MACE-MPA-0 (machine-learned potential) run on NNb₃Pt (space group Pmmm) finished: shear modulus (Hill average) = 67.46 GPa, Young's modulus (Hill average) = 183.1 GPa, Poisson's ratio (Hill average) = 0.357, longitudinal speed of sound in a polycrystal = 5.294 km/s, transverse speed of sound in a polycrystal = 2.494 km/s, elastic Debye temperature = 339.3 K